| compound | symmetry | case | functional | CBM depth below vacuum [eV] | measured |
|---|---|---|---|---|---|
| α-cristobalite SiO2 | P41212 | (001) surface, 5.3 Å film | WC | 4.36 | SiO2 (amorphous): electron affinity = 0.9 eV (300 K, approximate) |